DFT results

Q: What does LDA give for Li₄CdN₂ (No. 166) (remark: without LO-TO splitting)?
A: The top zone-centre optical mode is 649 cm-1.

Task: estimate the SOGGA result for Ge₂In₂S₅ (No. 164) (remark: doubtful: it includes the strain energy of another functional's geometry).
Answer: formation enthalpy -0.39 eV atom⁻¹

Task: estimate the r2SCAN result for MnMo₂Al₃ (No. 65) (remark: not the ground state).
Answer: ρ_calc 6.173 g cm⁻³, avg. NN distance rNN 2.683 angstrom, a-axis length 3.443 angstrom, unit cell dimension b 12.45 angstrom, cell parameter along the c axis 4.115 angstrom and mean Mo-site bond distance (CN = 12) 2.768 angstrom

Task: estimate the r2SCAN+rVV10 result for BaSrCaFeO₆ (No. 216).
Answer: DOS within ~0.2 eV of EF 0.362 states/eV per atom, spin polarization around the Fermi energy -99.92 % and largest atomic spin magnetic moment 2.448 μ_B

Task: estimate the LDA result for ordered Hg₀.₄Zn₀.₆S₀.₄Te₀.₆ (No. 44) (remark: doubtful: it includes the strain energy of another functional's geometry).
Answer: formation enthalpy -0.37 eV atom⁻¹

Task: estimate the r2SCAN result for ordered Mg₀.₇₅Zn₀.₂₅O (No. 12) (-1.5% isotropic strain within the (100) plane).
Answer: V/N 9.1 Å^3/atom

Task: estimate the r2SCAN result for Cu₃AlS₄ (No. 121).
Answer: a-axis length 5.207 angstrom, cell parameter along the c axis 10.56 angstrom, ρ_calc 4.011 g cm⁻³, avg. NN distance rNN 2.265 angstrom, shortest Al–neighbor distance in the first coordination shell 2.266 angstrom and longest Al bond length in the first coordination shell 2.266 angstrom

Task: estimate the PBEsol result for Zn2ZrO4 (C2/m).
Answer: bulk modulus B0 112 GPa

Task: estimate the AM05 result for Sc₂O₂S (No. 164).
Answer: effective mass of electrons 0.79 m₀

Task: estimate the r2SCAN result for Y₂Pt₃PdGa₂ (No. 156).
Answer: a-axis length 4.349 angstrom, cell parameter along the c axis 9.111 angstrom, ρ_calc 11.23 g cm⁻³ and avg. NN distance rNN 2.693 angstrom

Task: estimate the PBEsol+DMFT result for CoPt4 (I4/m).
Answer: largest local d moment surviving at long times in the paramagnet 1.651 μ_B, maximum equal-time d-shell moment 1.923 μ_B and quasiparticle mass renormalisation 2.797

Q: What does r2SCAN give for Au₂Cu₂SnSb (No. 160)?
A: The DOS within ~0.2 eV of EF is 0.343 states/eV per atom, the ħω_p (directional average) is 5.523 eV, the ħω_p,ab is 5.992 eV, the c-axis unscreened plasma energy is 4.440 eV, the direction-averaged resistivity scaling figure of merit (ρ0λ) is 14.43 10⁻¹⁶ Ω m² and the in-plane ρ0 × λ (⊥ c) is 12.66 10⁻¹⁶ Ω m².

Task: estimate the MACE-MPA-0 (machine-learned potential) result for Sr2BiH2 (I4/mmm).
Answer: V/N 23.9 Å^3/atom

Task: estimate the r2SCAN result for Zr₂PdAu₃Al₂ (No. 156).
Answer: DOS within ~0.2 eV of EF 0.492 states/eV per atom

Task: estimate the HSE06 result for CuAg3Si2Se6 (P1) (at 0.5 GPa).
Answer: calculated min. direct gap 1.797 eV

Q: What does PBEsol give for Al₆P₂As₃Sb (No. 156)?
A: The elastic constant C13 is 36.71 GPa, the elastic constant C33 is 148.4 GPa, the elastic constant C44 is 30.10 GPa, the Poisson's ratio from the Hill-averaged bulk and shear moduli is 0.278, the Vickers hardness (empirical model) is 5.682 GPa and the longitudinal sound velocity vl (polycrystalline) is 5.965 km/s.